rev-vdW-DF2 run on clean monoclinic ZrO2(-111), ordered monolayer of the phosphonic acid C11H25O3P (R-PO(OH)2 → RPO3H* + H*, R = undecyl, H* on a surface anion), 2.25 molecules per nm², 1 per cell (remark: protons moved, so the layer isn't quite the equation's product) finished: total number of gauche linkages in the tails = 0 per cell, average number of bonds to the surface = 3 per molecule, average adsorbate–substrate bond length d(O–Zr) = 2.18 Å
rev-vdW-DF2 run on bare Mo(110) substrate, ordered monolayer of the phosphonic acid C6H6F9O3P (R-PO(OH)2 → RPO3H* + ½ H2, R = 1H,1H,2H,2H-perfluorohexyl), 3.58 molecules per nm², 1 per cell finished: total number of gauche linkages in the tails = 0 per cell, average number of bonds to the surface = 3 per molecule, average adsorbate–substrate bond length d(O–Mo) = 2.22 Å